Computed values

We ran PET-OMat-S+D3(BJ) (machine-learned potential) on the (100) surface of rutile SnO2 (P42/mnm) (4.8 Å film) and found that its surface energy γ is 1.4 J/m2.
When WCoIr (Imma) is calculated with r2SCAN meta-GGA (remark: doubtful), the formation energy per atom is 0.1 eV/atom.
We ran EAM (force field) on the (1 1 0) surface plane of AlCu (P4/mmm) (3.9-Å-thick slab) and found that its surface energy γ is 1.5 J/m2.
We ran MACE-MPA-0 (machine-learned potential) on Zr2O2STe (P21) and found that its G_H is 32.48 GPa and its modulus of elasticity (Hill average) is 88.90 GPa.